Calculated properties

Crystal & Space group & Functional & Result \\
\hline
CsRu(CN)$_{3}$ & I$\bar{4}$3m & r²SCAN+rVV10 & total magnetic moment per atom 0.0 μ_B/atom \\
LiSrSb & Pnma & r²SCAN+rVV10 & shear modulus G 29 GPa; Young modulus 70 GPa \\
Ga$_{5}$As$_{5}$H$_{5}$IBr$_{4}$ & Pmn2$_{1}$ & r²SCAN+rVV10 & shear modulus G 10 GPa; Young modulus 25 GPa \\
InGe$_{2}$Se & P$\bar{3}$m1 & HSE06+D3 & mean atomic volume 25 A^3/atom \\
Mg$_{2}$HfZr$_{3}$N$_{6}$ & C2 & r²SCAN, from the optical spectrum & Drude plasma energy ħω_p 4.90 eV \\
Nd$_{2}$TiO$_{5}$ & P2$_{1}$/c & PBEsol & B$_{0}$ 75 GPa \\
CdZn$_{5}$Se$_{3}$S$_{3}$ & P1 & HSE06 & E$_{f}$ -0.9 eV per atom \\
GeSiC2 & P-4m2 & r²SCAN+rVV10 & total magnetic moment per atom 0.0 μ_B/atom \\